DFT results

c-silicon, germanium at an interstitial site, charge +1, spin 1/2, about C3v symmetry, nucleus: Ge with 7 Si at 2.46 to 2.71 Å, part of the defect and with the most spin | r2SCAN on HSE06 geometries (remark: this charge is never the stable one; probably depends on the cell's size) | net spin on the atom (in its Voronoi cell) 0.168 electrons
beta-silicon nitride, defect pair of a magnesium-on-silicon substitution and an oxygen-on-nitrogen substitution, charge +1, spin 1, on the N site with 3 Si at a mean 1.74 Å, about C1 symmetry, nucleus: Si with 4 N at 1.72 to 1.74 Å, 4.11 Å from the atom with the most spin, mean of 2 alike | r2SCAN on HSE06 geometries | net spin on the atom (in its Voronoi cell) -0.002 electrons
α-quartz silica (P3_221), defect pair of a fluorine-on-oxygen substitution and a silicon monovacancy, charge -2, spin 1/2, about C1 symmetry, nucleus: Si with 4 O at 1.60 to 1.65 Å, 1.6 Å from the atom with the most spin | DD-PBE0 on HSE06 geometries (remark: HSE06, which gave the structure, may spread the hole too far) | net spin on the atom (in its Voronoi cell) 0.002 electrons
4H-silicon carbide (P6_3mc), defect pair of a phosphorus-on-silicon substitution and a silicon monovacancy, 4H polytype, charge -1, spin 1, on the hexagonal site of Si and the quasi-cubic site of Si, about Cs symmetry, nucleus: C with 3 Si at 1.82 Å, 3.32 Å from the atom with the most spin | r2SCAN on HSE06 geometries | net spin on the atom (in its Voronoi cell) 0.426 electrons
ferroelectric orthorhombic hafnium oxide, defect pair of an oxygen monovacancy and an oxygen monovacancy, charge -1, spin 1/2, on the O site with 4 Hf at a mean 2.18 Å and the O site with 4 Hf at a mean 2.18 Å, about C1 symmetry, nucleus: Hf with 5 O at 2.04 to 2.26 Å, 3.26 Å from the atom with the most spin | PBEsol on HSE06 geometries (remark: this charge is never the stable one; the electron may be partly the host's own) | net spin on the atom (in its Voronoi cell) 0.117 electrons